Computed values

crystal  case  theory  remark  core-level C 1s binding-energy shift (relative to C bonded to 3 H and C in gaseous Hthd, 1.54 Å from its heavy neighbour) [eV]
amorphous SiO2 with 4.1 Si-CH3 per nm²  C atom (in C11H20O2; bonded to 3 H and C; one of 6 alike) of reacted 2,2,6,6-tetramethyl-3,5-heptanedione (enol) (turned into C12H23O2 (with CH3 from the slab, on Si)), coverage 0.34 per nm²  PBEsol ΔSCF on r2SCAN+rVV10 geometries  not checked against measurements; one small patch, and a learned potential made the glass; other products may be lower  -1.12